First-principles data

orthorhombic Cu$_{2}$SiSeS$_{2}$ in #44, Cu on the Si site (Cu$_{\mathrm{Si}}$) | r2SCAN with HSE06 band edges (remark: further charges may be stable) | ε(0/1−) − E$_{v}$ 0.10 eV | E$_{c}$ − ε(0/1−) 1.16 eV